| compound | symmetry | system | functional | remark | result |
|---|---|---|---|---|---|
| parallel-stacked 5-layer MoS2 with an AbA BcB AbA BcB AbA sequence | - | sites lettered from the bottom, anions in capitals | HSE06-D3(BJ) on r2SCAN+rVV10 geometries | not checked against measurements | potential step ΔV (upper minus lower vacuum) 0.0 mV; out-of-plane 2D polarization (positive upward) 0.000 pC/m |
| amorphous SiO2 bearing 4.1 Si-CH3 per nm², with adsorbed Si2Cl6 | - | coverage 0.69 per nm², intact | r2SCAN+rVV10 | one small patch, and a learned potential made the glass | nearest nonbonded approach of adsorbate Cl to surface O 3.24 Å; largest Si-Cl bond length change, adsorbed minus free molecule -0.007 Å; largest-magnitude change in Si-Si bond length on adsorption (signed) 0.004 Å |
| polar orthorhombic (Pca21) HfO2 with Mg on 3.12% of the cation sites and compensating vacancies on 1.56% of the O sites | - | clamped to the polar phase's (111) plane at +2% biaxial strain, in its own lowest orientation, one quasi-random Hf31MgO63 cell | r2SCAN+rVV10 | - | average Bader charge of Mg 1.77 e; average Bader charge of Hf 2.73 e; average Bader charge of O -1.37 e |
| gaseous MeCH=NH⁺ | - | doublet, cation of: ethanimine | ωB97X-D3(BJ) | - | q_Hirshfeld(CH3 group) 0.28 e; q_Hirshfeld(CH group) 0.36 e; q_Hirshfeld(NH group) 0.36 e; unpaired spin population on the CH3 group from Hirshfeld analysis 0.07; unpaired spin population on the CH group from Hirshfeld analysis 0.13; unpaired spin population on the NH group from Hirshfeld analysis 0.80 |
| breakdown of CH2OH already adsorbed on Co/Si-terminated CoSi(100) into CH2* and OH* | - | - | rev-vdW-DF2 | not checked against measurements | reaction energy relative to isolated adsorbed species, without coadsorbate interactions -0.96 eV |
| arsenic–lutetium neutral-atom pair in isolation | - | lowest electronic state found, relative to the separate atoms | scalar-relativistic PBE0 | not checked against measurements | interaction potential at an internuclear distance of 0.8 Å 473.2 eV; interaction potential at an internuclear distance of 0.9 Å 289.7 eV; interaction potential at an internuclear distance of 1 Å 182.3 eV; interaction potential at an internuclear distance of 1.1 Å 115.7 eV; interaction potential at an internuclear distance of 1.2 Å 74.11 eV; interaction potential at an internuclear distance of 1.3 Å 47.49 eV |
| α-AlF3(01-12) at its fivefold-coordinated site | - | reaction AlCl* + F* + HCl(g) → AlCl2* + HF(g) at a top Al atom (originally bonded to 5 F), 1.92 nm² cell | rev-vdW-DF2//r2SCAN+rVV10 | not checked against measurements; a state may be metastable | energy change on ligand uptake 0.54 eV |
| CHCHCHCCHC* + O* → CCHCHCCHC* + OH* on Rh(111) | - | - | harmonic transition-state theory on RPBE//rev-vdW-DF2 | - | log10 k_fwd (s⁻¹ per site, unit coverages) at 200 °C -0.2; log10 k_fwd (s⁻¹ per site, unit coverages) at 300 °C 2.2; log10 k_fwd (s⁻¹ per site, unit coverages) at 400 °C 3.9; log₁₀(k_−1/s⁻¹), reverse step, per site with θ = 1 for each reacting adsorbate, T = 300 °C 2.3 |
| gas-phase reaction Ru(C2H5)Cp(CO)2 + cyclo[OSiH2OSiH2] → Ru(OSiH2OSiH2CH2CH3)Cp(CO)2 | - | second reactant: a molecular model of a siloxane ring of two Si; surface modeled: silica | transition-state theory with Eckart tunneling on PW6B95-D3(BJ)//ωB97X-D3(BJ) | not checked against measurements; part of the path wasn't followed, so the barrier may be higher | log10 rate constant (cm3 molecule-1 s-1, 100 °C, high-P limit) -39.6; log10 rate constant (cm3 molecule-1 s-1, 200 °C, high-P limit) -34.4; log10 rate constant (cm3 molecule-1 s-1, 300 °C, high-P limit) -31.0; log10 rate constant (cm3 molecule-1 s-1, 400 °C, high-P limit) -28.6 |
| monoclinic HfO2 | P21/c | Al on Hf's site next to a vacancy of O, charge +1, on the O site with 3 Hf at 2.04 to 2.14 Å, atom: O with 1 Al at 1.91 Å and 2 Hf at 2.04 to 2.07 Å, 1.9 Å from the defect | PBEsol ΔSCF on r2SCAN geometries | such values missed their lab check | O 1s binding energy shift with respect to the corresponding site in the pristine bulk 0.31 eV; O 1s BE shift referenced to the mean over O sites in the pristine host 0.08 eV |
| O in an interstitial site of the (112) symmetric tilt grain boundary about [1-10] in C11b WSi2 | - | most stable interstitial site, one solute atom per 0.82 nm² | r2SCAN | not checked against measurements | segregation energy relative to an interstitial site in bulk WSi2 (negative = favourable) -2.02 eV |
| amorphous multicomponent oxide with In, Ga and Zn cations in a mole ratio of 3:2:1 | - | In atom (neighbours O at 2.15, 2.19, 2.21 and 2.24 Å; nearest metal Ga at 3.12 Å; 2.0 Å from the defect) with the most spin in its sphere at an O vacancy holding one H (charge 0; as H on metal; the missing O was bonded to 1 In, 1 Ga and 1 Zn; nearest metals Ga at 1.9 Å, In at 2.0 Å, Zn at 2.3 Å, In at 2.8 Å and Ga at 3.0 Å) | r2SCAN | not checked against measurements; a learned potential made the glass; it may ionize in a larger cell; this method's Ga and In couplings were 30 to 70% too small in two measured radicals; the isotropic part lacks core polarization; this form is never the stable one in HSE06 | isotropic hyperfine constant A_iso of ¹¹⁵In 4617 MHz; ¹¹⁵In hyperfine coupling tensor principal component (smallest in magnitude) 4544 MHz; ¹¹⁵In hyperfine interaction along the principal axis of second-strongest coupling 4546 MHz; largest-magnitude principal value of the ¹¹⁵In hyperfine tensor 4760 MHz |
| gaseous RuF3Cl | - | name: chlorotrifluororuthenium | PBE0-D3(BJ)//ωB97X-D3(BJ) | not checked against measurements; a ground state's spin is unsure | VIE 11.79 eV; adiabatic ionization energy 10.83 eV; vertical first electron affinity 3.90 eV; adiabatic electron affinity (EA_a) 4.34 eV |
| NbP | I41md | free-standing 0.78 nm diameter [110] nanowire, 14 atoms per repeat, as Nb7P7 | PBEsol on rescaled r2SCAN geometries | this method missed its lab check on elements' work functions | work function 4.07 eV |
| a-In-Ga-Zn-O (In:Ga:Zn = 1:3:2) containing an H_i defect | - | 168-atom sample no. 7, Fermi level at the conduction band minimum, against ½H2 | HISS | a learned potential made the glass; not checked against measurements | defect formation energy at the lowest-energy site, q = +1 -0.09 eV; minimum formation energy across sites in the -1 charge state, excluding non-hydride configurations at -1 -0.18 eV; formation energy at the energetically preferred site for a hydroxyl beside a pair of trapped electrons, net charge -1 -0.29 eV |
| bixbyite In2O3 | Ia-3, cubic | point defect Fe_In, charge +1, spin 2, on the In site with 6 O at a mean 2.19 Å, about C2 symmetry, nucleus: In with 6 O at 2.12 to 2.39 Å, 3.85 Å from the atom with the most spin, mean of 2 alike | PBEsol on HSE06 geometries | - | quadrupolar coupling constant C_Q of ¹¹⁵In 241 MHz; Voronoi spin population of the atom 0.004 electrons |
| one F atom replacing one O atom in a-InGaZnO4 at a reduced density of 5.53 g/cm³ | - | at an O site originally bonded to Ga at 1.91 Å, Zn at 2.01 Å, Zn at 2.03 Å, Zn at 2.19 Å, Fermi level at the conduction band minimum, against ½F2 and ½O2 | HSE06 (relaxed in HSE06) | a learned potential made the glass; not checked against measurements; one site in one model | E_f (q = +1) -1.03 eV; E_f (q = -1) -0.17 eV |
| C | Fd-3m | Be on C's site next to interstitial H, charge -1, Cs symmetry, local vibrational mode: the highest of 3 | r2SCAN | - | ω_harm 2855 cm^-1; ω_harm (defect H → D) 2093 cm^-1 |
| aluminum in place of an tantalum atom in amorphous Ir45Ta55 | - | mean over sites | r2SCAN | a learned potential made the glass | Bader partial charge of aluminum 1.61 e; volume of the Bader basin of Al 7.0 Å³; magnetic moment of the aluminum atom, m(Al) 0.0 Bohr magnetons; d_NN of Al 2.55 Å |
| dissociation of adsorbed BI3 into adsorbed BI2 and I on B-precovered Mo(110) (23.2 B atoms per nm²) | - | 1.12 nm² cell | RPBE//rev-vdW-DF2 | - | reverse activation barrier from the separately adsorbed products 0.87 eV; transition-state energy referenced to the vapor-phase reactant -0.13 eV |
| amorphous TiO2 with 4.1 OH/nm² | - | HfCl4 adsorbed on a full inhibitor layer of acetylacetone (enol) (bound by Hacac + OH* → C5H7O2* + H2O; 2.0 per nm²), 1.46 nm² cell | transition-state theory on ωB97M-V//r2SCAN+rVV10 | not checked against measurements; one patch of a glass that a learned potential made; with estimated vibrations | Arrhenius E_a for molecular desorption at 250 °C 2.08 eV; base-10 logarithm of the rate constant for desorption of the intact molecule in s⁻¹ at 150 °C -6.4; base-10 logarithm of the rate constant for desorption of the intact molecule in s⁻¹ at 250 °C -1.6; base-10 logarithm of the rate constant for desorption of the intact molecule in s⁻¹ at 350 °C 1.6 |
| CH2NH2 adsorbed on the Ni/Si termination of NiSi(111) | - | - | RPBE//rev-vdW-DF2 | the same calculation in rev-vdW-DF2 missed its lab check | formation energy referenced to gas-phase CH4, NH3 and H2 0.72 eV |
| gas-phase reaction InMe2(NEt2) → InMe2(NHEt) + C2H4 | - | - | r2SCAN-D4//PBE0-D3(BJ) | not checked against measurements | reaction enthalpy ΔH_r at T = 298 K 78.5 kJ mol⁻¹ |
| Si at the coincidence interface of Rh(111) with Si-terminated 3C-SiC(111) | - | substituting on the most open Rh site, one solute atom per 0.75 nm², matched at 4:3 surface cells, rotated by 30°, SiC strained by 0.7% and 0.7% | r2SCAN | not checked against measurements; an idealized interface, with no sites tried inside the SiC | E_seg vs. substitutional solute in bulk Rh (E_seg < 0: segregation favored) 0.16 eV |
| amorphous SiC:H with a hydrogen content of 42 at.% (simulation cell Si40C44H60) | - | reaction Si-Si + H2 → Si-H + H-Si of one molecule with one Si-Si bond, at one 2.49 Å bond picked for a low product, with the attacked Si bonded to 3 C and 1 Si, and the leaving Si to 1 H, 2 C and 1 Si at angles of 96°, 107° and 119° to the bond | r2SCAN+rVV10 | this method missed its lab check on reaction energies; the glass is a bond-switching model | ΔG_rxn (25 °C, each gas at 1 bar) -0.31 eV; ΔG_rxn (400 °C, each gas at 1 bar) 0.19 eV; ΔG_rxn (900 °C, each gas at 1 bar) 0.87 eV |
| O interstitial solute at the Sigma 3 (112) symmetric tilt grain boundary with [1-10] tilt axis in CsCl-type RhAl | - | one solute atom per 0.87 nm² | PBEsol | not checked against measurements | lowest segregation energy relative to an interstitial site in bulk RhAl (negative = favored) -1.69 eV |
| O vacancy near the amorphous HfO2/amorphous InGaZn4O7 interface | - | 5.5 Å into the amorphous InGaZn4O7 from interface 1, at a site bonded to 1 In + 3 Zn, Fermi level at the VBM of amorphous InGaZn4O7, against O2 molecules | HSE06 | one site in one model; not checked against measurements | E_f (q = 0) 3.71 eV |
| gaseous TiMeF3 | - | name: trifluoro(methyl)titanium | ωB97M-V//ωB97X-D3(BJ) | - | E(cation//cation) − E(cation//neutral) -0.91 eV; change in anion energy upon geometry optimization from the neutral structure -0.75 eV |
| Al(N(CH3)2)F2/RuAl(100) (Al-terminated) | - | - | optB88-vdW//rev-vdW-DF2 | the same calculation in rev-vdW-DF2 missed its lab check on binding energies | harmonic Gibbs free energy of adsorption at 10 Pa and 200 °C -1.58 eV; harmonic Gibbs free energy of adsorption at 10 Pa and 300 °C -1.28 eV; harmonic Gibbs free energy of adsorption at 10 Pa and 400 °C -0.99 eV |
| the gas-phase ion-pair formation e⁻ + POCl2 → PCl2⁺ + O⁻ + e⁻ | - | - | ωB97M-V//ωB97X-D3(BJ) | not checked against measurements | 0 K thermochemical limit for the reaction 11.81 eV |
| clean (110) surface of copper | - | aniline adsorbed, 1.08 nm² cell | r2SCAN+rVV10 | - | molecular adsorption energy, E(surface + molecule) − E(surface) − E(molecule) -1.70 eV |
| (La, Al)-codoped Pbcn HfO2 with 6.25% La and 6.25% Al on the cation sublattice and 3.12% compensating vacancies on the O sublattice | - | stress-free, one quasi-random Hf28La2Al2O62 cell | r2SCAN+rVV10 | - | ECN of La 5.7; average first-shell bond length of La 2.369 Å; ECN of Hf 5.7; average first-shell bond length of Hf 2.076 Å; ECN of Al 4.4; average first-shell bond length of Al 1.840 Å |